Computed values

Crystal & Case & Method & Remark & Result \\
\hline
surface reaction Al(N(CH$_{3}$)$_{2}$)3(ads) → Al(N(CH$_{3}$)$_{2}$)2(ads) + N(CH$_{3}$)$_{2}$(ads) on RuAl(110) with mixed Al/Ru termination & - & harmonic transition-state theory on r²SCAN+rVV10//rev-vdW-DF2 & the same calculation in rev-vdW-DF2 missed its lab check on barriers; the slab's lower magnetic state isn't used & base-10 logarithm of the forward reaction rate constant in s⁻¹ at 200 °C 6.7; base-10 logarithm of the forward reaction rate constant in s⁻¹ at 300 °C 7.9; base-10 logarithm of the forward reaction rate constant in s⁻¹ at 400 °C 8.8; common logarithm of the rate constant of the back reaction in s⁻¹ per site, at 300 °C and unit coverages 10.0; log10 of the fraction of gas-phase collisions with the surface that lead to reaction at 300 °C 0.0 \\
the reaction MoO2(acac)2* → MoO2(acac)* + acac* on Mo(321) precovered with 5.4 CH3 per nm² & 1.67 nm² cell, acac: acetylacetonate & harmonic transition-state theory on r²SCAN+rVV10//rev-vdW-DF2 & the same calculation in rev-vdW-DF2 missed its lab check on clean surfaces' barriers; the layer rearranges into a higher form than its reference, and a lower one may exist; the barrier may be far too high, as the path may not begin at the reactant's lowest pose; the search may have missed a lower arrangement of the layer; DFT didn't follow the whole path; may be too fast, as any rise to the separated fragments isn't counted & base-10 logarithm of the forward reaction rate constant in s⁻¹ at 200 °C -2.8; base-10 logarithm of the forward reaction rate constant in s⁻¹ at 300 °C 0.0; base-10 logarithm of the forward reaction rate constant in s⁻¹ at 400 °C 2.0 \\
Ir(CH$_{2}$CHCH$_{2}$)$_{3}$* + O* → Ir(CH$_{2}$CHCH$_{2}$)$_{2}$(CH$_{2}$CHCH)* + OH* on Ir(100) & - & harmonic transition-state theory on optB88-vdW//rev-vdW-DF2 & the same calculation in rev-vdW-DF2 missed its lab check on barriers; a lower path, on which other bonds change too, may exist & log10 k$_{fwd}$ (s⁻¹ per site, unit coverages) at 200 °C 9.9; log10 k$_{fwd}$ (s⁻¹ per site, unit coverages) at 300 °C 10.4; log10 k$_{fwd}$ (s⁻¹ per site, unit coverages) at 400 °C 10.8; common logarithm of the rate constant of the back reaction in s⁻¹ per site, at 300 °C and unit coverages -20.9 \\
the reaction Al(hfac)(CH3)* → Al(CH3)* + hfac* on Al/Cu-terminated θ-CuAl2(101) & hfac: hexafluoroacetylacetonate & harmonic transition-state theory on rev-vdW-DF2 & this method missed its lab check on barriers; the saddle has no imaginary mode on a rigid slab & base-10 logarithm of the forward reaction rate constant in s⁻¹ at 200 °C -0.7; base-10 logarithm of the forward reaction rate constant in s⁻¹ at 300 °C 1.8; base-10 logarithm of the forward reaction rate constant in s⁻¹ at 400 °C 3.6 \\